{"formula": "In3OsHf2", "sg": "P6_3/mmc, hexagonal", "xc": "GGA-PBEsol", "incompressibility [GPa]": 142}
{"formula": "RhAlK2SeS3", "sg": "Cm, monoclinic", "case": "1:1 superlattice", "xc": "GGA-PBEsol", "incompressibility [GPa]": 61}
{"formula": "BiAlCsH", "sg": "P3m1, trigonal", "xc": "GGA-PBEsol", "incompressibility [GPa]": 24}
{"formula": "CoCrSi", "sg": "P6_3/mmc, hexagonal", "xc": "PET-OMat-S (machine-learned potential)", "incompressibility [GPa]": 192}